## zinc-blende aluminum phosphide in F-43m, +4.5% shear strain between [110] and [001]
GFN1-xTB (tight binding) results
E<sub>strain</sub>: 6.632 meV per atom
shear component of the stress tensor: 2.217 GPa